DFT results

At the MS-B86bl level, Sn3SiGe4 in Pm shows an electronic DOS in a window of about ±0.4 eV centered on the Fermi energy of 0.075 states/eV per atom.
According to DFT-PBEsol, 10H-SiC in P3m1 (+1% uniaxial strain along [0001]) has a softest optical mode frequency at q = 0 (negative if unstable) of 89.08 cm^-1, an average ε∞ of 7.214, a mean long-wavelength refractive index of 2.686 and an optical anisotropy Δn (ne − no) of 0.067. Experiment gives unstrained SiC (moissanite, P63mc) a size of the birefringence of 0.043 (synthetic). Experiment gives unstrained SiC (phase not stated) an electronic permittivity of 6.7 (table mostly at 300 K) and a refractive index of 2.68 (average index).
According to SG4, rhombohedral LaAlO₃ (-4.5% biaxial strain in the (0001) plane) has a strain energy per atom of 66.95 meV per atom and a mean in-plane stress (negative in compression) of -23.68 GPa.
At the MS-PBEl level, triclinic AlPS₃Se in P1 (+1.6% biaxial strain in the (001) plane) shows a V/N of 26 Å^3/atom.
At the DFT-HSE06 level, tetragonal Cs₂MgSiS₄ in I4̄2m (remark: without LO-TO splitting) shows a highest-frequency Γ mode without LO–TO splitting of 514 cm^-1.
At the DFT-HSE06 level, tetragonal TaNbCo₆Al₄ in I4/mmm shows a softest optical mode frequency at q = 0 (negative if unstable) of 96.35 cm^-1.
According to M06-SX, rhombohedral NaBiSe₂ in R3m has a theoretical smallest direct gap of 2.096 eV.
At the DFT (LDA) level, tetragonal CoPtSi₄ in P4/mmm (remark: doubtful) shows an electronic DOS in a window of about ±0.4 eV centered on the Fermi energy of 0.249 states/eV per atom.